Computed values

Task: estimate the r2SCAN result for La3YTe4F4 (space group P2/m) (remark: doubtful: the cell and its end members may not have kept one structure).
Answer: enthalpy of mixing ΔH_mix from the R-3m end members LaTeF and YTeF 44.57 meV atom⁻¹

Task: estimate the HSE06+D3(BJ) result for BiSb3S4Br4 (space group P1) (remark: doubtful).
Answer: directionally averaged hole effective mass (harmonic mean) 0.874 m0

Q: What does PET-OMat-S (machine-learned potential) give for Ta2Nb2Pt (space group Cm)?
A: The transverse sound velocity vt of the polycrystalline aggregate is 2.044 km/s and the ΘD (elastic) is 263.5 K.

Task: estimate the r2SCAN+D3(BJ) result for LuSb2O4Cl (space group P4/mmm) (+2.4% biaxial strain in the (100) plane, other dimensions held).
Answer: static εr 52.3